DFT results

crystal & symmetry & case & theory & result & lab value \\
\hline
VTa$_2$NbC$_4$ & Pmm2 & -1.5% strain applied along the [100] axis & r²SCAN & lattice parameter along the a axis 3.078 angstrom; b-axis lattice constant 4.413 angstrom; lattice parameter c 6.264 angstrom; density ρ 10.81 g cm⁻³; mean nearest-neighbor separation 2.172 angstrom; minimum first-shell distance around C 2.152 angstrom & - \\
AgSbO$_2$ & P4mm & - & PBE+D3(BJ) & lattice parameter along the a axis 3.789 angstrom; lattice parameter c 4.088 angstrom; density ρ 7.401 g cm⁻³; mean nearest-neighbor separation 2.174 angstrom & - \\
AgMn4O8 & R-3m & +0.8% uniaxial strain along [11-20] & PBEsol & lattice parameter along the a axis 5.663 angstrom; lattice parameter c 16.98 angstrom; density ρ 4.787 g cm⁻³; mean nearest-neighbor separation 1.947 angstrom; minimum first-shell distance around Ag 2.449 angstrom; longest Ag–neighbour distance in the first coordination sphere 2.458 angstrom & - \\
CaAl$_2$HfO$_6$ & Imm2 & at 8 gigapascals & PBE & lattice parameter along the a axis 5.186 angstrom; b-axis lattice constant 7.352 angstrom; lattice parameter c 5.125 angstrom; density ρ 6.264 g cm⁻³; mean nearest-neighbor separation 1.926 angstrom; minimum first-shell distance around Ca 2.179 angstrom & - \\
CuAlC$_2$O$_6$ & R-3 & - & LDA & lattice parameter along the a axis 4.537 angstrom; lattice parameter c 14.47 angstrom; density ρ 4.064 g cm⁻³; mean nearest-neighbor separation 1.437 angstrom & - \\
Sn$_6$S$_5$Se & Amm2 & at 2 gigapascals & PBEsol & lattice parameter along the a axis 12.08 angstrom; b-axis lattice constant 4.028 angstrom; lattice parameter c 11.11 angstrom; density ρ 5.844 g cm⁻³; mean nearest-neighbor separation 2.607 angstrom; minimum first-shell distance around Se 2.718 angstrom & - \\
YVAs2 & P4/mmm & - & PBEsol & lattice parameter along the a axis 3.863 angstrom; lattice parameter c 5.431 angstrom; density ρ 5.937 g cm⁻³; mean nearest-neighbor separation 2.716 angstrom; minimum first-shell distance around Y 2.716 angstrom; longest Y–neighbour distance in the first coordination sphere 2.731 angstrom & - \\
hafnia & P4$_2$/nmc & - & PBEsol & lattice parameter along the a axis 3.552 angstrom; lattice parameter c 5.131 angstrom; density ρ 10.80 g cm⁻³; mean nearest-neighbor separation 2.058 angstrom; minimum first-shell distance around O 2.058 angstrom; longest O–neighbour distance in the first coordination sphere 2.565 angstrom & HfO2 (phase not stated): density 10.01 g/cm³ \\